DFT results

When cyclo[CCCCHCHCH](ads) on Ti₅Si₃(0001), Si/Ti-terminated is calculated with rev-vdW-DF2 (remark: the program warned about an electronic state), the minimum bond length from adsorbed-species carbon to surface titanium is 2.10 angstrom, the minimum bond length from adsorbed-species carbon to surface silicon is 2.12 angstrom, the length of the longest C-C bond within the adsorbed species is 1.44 angstrom and the adsorbate C–H bond length is 1.09 angstrom.